Simulation summary

formula, symmetry, system, method, remark, result
tetragonal Ru2CoNiAl4, P4/mmm, "neutral missing ruthenium atom (VRu) (site 2 of 2), 32-atom supercell", OFR2, "doubtful: the average over energy may be far from the value at the Fermi level itself, and can even change the other way", DOS near EF (about ±0.4 eV) 0.326 states/eV per atom
LaRh3Ga2, P6/mmm, "neutral La vacancy, 36-atom cell", DFT-r2SCAN, -, DOS near EF (about ±0.4 eV) 0.462 states/eV per atom
tetragonal TiMnCu4Ga2, P4/mmm, "tungsten incorporated on the titanium sublattice (WTi), 1 in every 4 substituted", DFT (LDA), -, DOS near EF (about ±0.4 eV) 0.406 states/eV per atom; DOS spin polarization near EF 1.08 %; net spin magnetization integrated over the cell 15.53 Bohr magnetons; maximum atom-resolved spin moment 3.414 Bohr magnetons
orthorhombic TiMo5PtAl, Pmm2, "neutral aluminum on the titanium site (AlTi), 32-atom supercell", DFT-r2SCAN, -, DOS near EF (about ±0.4 eV) 0.834 states/eV per atom
1T-SiTe2, -, "chlorine incorporated on the tellurium sublattice (ClTe), 1 in every 18 substituted", rev-vdW-DF2, -, DOS near EF (about ±0.4 eV) 0.451 states/eV per atom
trigonal HfOsP, P31m, "selenium incorporated on the phosphorus sublattice (SeP) (next to 6 Hf and 3 Os), 1 in every 9 substituted", SCAN+rVV10, -, DOS near EF (about ±0.4 eV) 0.409 states/eV per atom
Hf3Cu2Al7, C2/m, "Pd substituting for Cu, 1 in 6", DFT-PBEsol, -, DOS near EF (about ±0.4 eV) 0.332 states/eV per atom
hexagonal CaNb6Sn6, P6/mmm, "cadmium incorporated on the tin sublattice (CdSn) (site 1 of 3), 1 in every 12 substituted", rVV10, -, DOS near EF (about ±0.4 eV) 0.638 states/eV per atom
tetragonal RuAsO4, I41md, -, DFT-r2SCAN, -, DOS near EF (about ±0.4 eV) 0.368 states/eV per atom
monoclinic MoAl5, C2/c, -, HISS, -, DOS near EF (about ±0.4 eV) 0.216 states/eV per atom
NbW3S6Te2, P3m1, -, r²SCAN+SOC, -, DOS near EF (about ±0.4 eV) 0.259 states/eV per atom
Mg2InGa, P4/mmm, "Zn substituting for In, 12.5% Zn", DFT-PBEsol, -, DOS near EF (about ±0.4 eV) 0.374 states/eV per atom
orthorhombic Au5Cu3, Cmmm, "cadmium incorporated on the gold sublattice (CdAu) (site 1 of 3), 1 in every 20 substituted", DFT-PBEsol, -, DOS near EF (about ±0.4 eV) 0.286 states/eV per atom
trigonal PtNiCu2Al6, P3m1, "neutral missing aluminum atom (VAl) (site 3 of 6), 30-atom supercell", DFT-HSE06, -, DOS near EF (about ±0.4 eV) 0.189 states/eV per atom
MgSc3Au2, Pmc21, -, TASK, -, DOS near EF (about ±0.4 eV) 0.552 states/eV per atom
monoclinic Pt5PdCu6, P2/m, "aluminum incorporated on the platinum sublattice (AlPt) (next to 8 Cu and 4 Pt), 1 in every 10 substituted", DFT-PBEsol, -, DOS near EF (about ±0.4 eV) 0.767 states/eV per atom
C11b Ti2Pd, -, -, WC, -, DOS near EF (about ±0.4 eV) 0.785 states/eV per atom
TiMoSSe3, P-6m2, -, SG4, -, DOS near EF (about ±0.4 eV) 0.364 states/eV per atom
Ta5Te4, I4/m, -, HSE12s, -, DOS near EF (about ±0.4 eV) 0.433 states/eV per atom
hexagonal Hf3Rh2Al3, P-62m, -, HISS, -, DOS near EF (about ±0.4 eV) 0.342 states/eV per atom
monoclinic Ti5AlSb2, C2/c, "neutral missing aluminum atom (VAl), 32-atom supercell", vdW-DF-cx, -, DOS near EF (about ±0.4 eV) 1.083 states/eV per atom
Mg5Pd, P4/mmm, -, vdW-DF-cx, -, DOS near EF (about ±0.4 eV) 0.364 states/eV per atom
monoclinic Sc6SiS5, C2/m, -, DFT-PBEsol, -, "DOS near EF (about ±0.4 eV) 0.424 states/eV per atom; Hill shear modulus 61.86 GPa; modulus of elasticity (Hill average) 154.4 GPa; Voigt-Reuss-Hill Poisson ratio ν_VRH 0.248; longitudinal acoustic velocity (polycrystalline average) 7.146 km/s; speed of sound (shear waves, polycrystal) 4.135 km/s"
orthorhombic Cr3Ni5, Cmmm, "neutral missing nickel atom (VNi) (site 1 of 3), 32-atom supercell", DFT-PBEsol, doubtful, DOS near EF (about ±0.4 eV) 1.241 states/eV per atom; DOS spin polarization near EF 33.28 %; net spin magnetization integrated over the cell 7.726 Bohr magnetons; maximum atom-resolved spin moment 1.831 Bohr magnetons